Calculated properties

the gas-phase dissociation As(CF3)3⁺ → As(CF3)2⁺ (rearranged) + CF3 was studied in ωB97M-V//ωB97X-D3(BJ) (remark: not checked against measurements), where its energy change on dissociation at 0 K equals 1.13 eV. Mg at the fcc Cu Σ13(320)[001] STGB (solute coverage 1.45 atoms/nm²) was studied in RPBE (remark: the same calculation in r2SCAN missed its lab check), where its ΔE_seg of the lowest-energy segregation site vs. the most stable bulk Cu site (negative = favourable) equals -0.62 eV. Within transition-state theory on r2SCAN+rVV10, the reaction Si2H6(g) → SiH3* + SiH3* (dissociative adsorption) at the two atoms of one dimer (bare Si and bare Si) on H-covered silicon (001) surface with 2×1 periodicity, apart from the reaction site, containing one C atom in the nearest like top-layer site not bonded to the reaction site (2.36 nm² simulation cell) (remark: this method missed its lab check on barriers) is found to have a lg(r/s⁻¹) per free surface site, gas → TS, 1 Torr, 400 °C of 0.9, a lg(r/s⁻¹) per free surface site, gas → TS, 1 Torr, 600 °C of 1.1, a lg(r/s⁻¹) per free surface site, gas → TS, 1 Torr, 800 °C of 1.3, a lg(r/s⁻¹) per free surface site, gas → TS, 1 Torr, 1000 °C of 1.4, a log k (base 10, s⁻¹) referenced to the adsorbed state, T = 400 °C of 9.0 and a log k (base 10, s⁻¹) referenced to the adsorbed state, T = 600 °C of 9.8. the Σ3 (22-1)/(001)[1-10] asymmetric tilt grain boundary in rock-salt ZrN was studied in r2SCAN (remark: a lower structure may exist), where its largest cavity radius, center to nearest nucleus equals 2.21 Å. Within rev-vdW-DF2, a cluster of 4 Ni atoms on the bare AlN(10-10) surface (minimum-energy configuration found, non-reacted with the surface) (remark: the same calculation in r2SCAN+rVV10 missed its lab check) is found to have a binding energy per atom relative to isolated adatoms (positive = bound) of 0.85 eV, a detachment energy of one atom to an isolated adatom of 0.97 eV, an E/atom above the bulk metal of 1.17 eV and a fragmentation energy, N → 2 + 2 atoms, both fragments adsorbed of 0.82 eV. the fourth transition state in the aqueous cleavage of the Si-N bond of SiF3-NHSiH3 (a cluster model of silicon nitride) by HF2⁻ (3 further explicit waters, etchant at 1 mol/L, associative path; at this point: Si-N breaks and H transfer) was studied in B3LYP-D4/C-PCM, where its Si–N distance to the leaving group equals 3.197 Å and its imaginary frequency magnitude equals 65 cm^-1. Within r2SCAN on r2SCAN+rVV10 geometries, intact adsorbed SiH2(NEt2)2 on amorphous SiO2 with 4.1 Si-CH3 groups/nm² (θ = 0.69 nm⁻²) (remark: one small patch, and a learned potential made the glass) is found to have a vacuum level (VL) shift due to the adsorbate, referenced to the adsorbate-free surface of 0.23 eV. Within r2SCAN, S at the coincidence-site interface formed by joining Cu(111) to Ru(0001) (A = 0.72 nm² per solute, coincidence lattice of 13:12 surface meshes, azimuthal rotation 16.1°, Ru strained by -2.7% and -2.7%) (remark: not checked against measurements; an idealized interface, with no sites tried inside the Ru; the conductor would break within itself first) is found to have a solute segregation energy from a bulk Cu substitutional site to the Ru fracture surface (negative = favourable) of -3.32 eV. Within rev-vdW-DF2, C in place of one Al atom in the top plane of the Al/Ru-terminated RuAl(110) surface (C relaxes off the site) is found to have a height of C relative to the top atomic plane of the clean surface of -0.71 Å, an off-centre displacement of the carbon atom of 1.07 Å, a r(C–nearest Ru) of 1.99 Å, a r(C–nearest Al) of 2.13 Å, a C Bader charge of -0.88 e and a largest host-lattice atomic displacement u_max of 0.20 Å. Within ωB97X-D3(BJ), the gas-phase proton-transfer reaction Zn(C2H5)2 + CH3OH → Zn(C2H5)(CH3O) + C2H6 is found to have a Zn–C interatomic distance for the bond that reacts in the first reactant of 1.96 Å, a first-reactant Mayer bond order for the Zn–C bond that undergoes reaction of 0.97, a first reactant's Hirshfeld charge on zinc of 0.48 e, a length of the reacting H–O bond in the second reactant of 0.96 Å and a second-reactant Mayer bond order for the H–O bond that undergoes reaction of 0.98. Within r2SCAN, an O atom (bonded to 2 In and 1 Ga; to 3 In and 1 Ga without the defect; 2.60 Å from the defect) at an O vacancy holding one H (charge +1; as H on metal; the missing O was bonded to 2 In and 1 Ga; nearest metals Ga at 1.8 Å, In at 2.6 Å, In at 2.6 Å, Ga at 2.9 Å and In at 3.6 Å) in amorphous In-Ga mixed oxide with a molar In-to-Ga ratio of 3:1 (remark: not checked against measurements; a learned potential made the glass; without the cell's charged background, about 0.2 eV higher per unit of positive charge; with the core hole its sign may differ) is found to have an O 1s binding energy shift in the initial-state approximation, relative to the O mean in the pristine film of 0.29 eV and an initial-state O 1s core-level binding energy shift relative to the same atom in the defect-free structure of 0.01 eV. Within transition-state theory on r2SCAN+rVV10, the reaction Si-O + HF → Si-F + H-O of one molecule with one Si-O bond in amorphous SiOₓ with x = 1.5 (modelled as Si44O66) (at one 1.64 Å bond picked as typical, with the attacked Si bonded to 4 O, and the leaving O to 2 Si at an angle of 124° to the bond) (remark: not checked against measurements; the glass is a bond-switching model; the highest of 2 saddles; no tunnelling or back reaction) is found to have a log10 of the pre-exponential factor in s⁻¹ at 25 °C, including the zero-point contribution of 13.4, a log10 of the rate constant in s⁻¹ from the pre-reaction complex at 400 °C of 0.8, a log10(r/s⁻¹) for the per-bond rate r at 400 °C and an equilibrium gas pressure of 1 bar of -2.2, a log10 of the pre-exponential factor in s⁻¹ at 400 °C, including the zero-point contribution of 12.5, a log10 of the rate constant in s⁻¹ from the pre-reaction complex at 900 °C of 5.5 and a log10(r/s⁻¹) for the per-bond rate r at 900 °C and an equilibrium gas pressure of 1 bar of 1.1.